Calculations on AlCaFGeO₄ [C2/c, no. 15] with DFT-HSE06 yield a conduction-band effective mass of 0.43 m_e.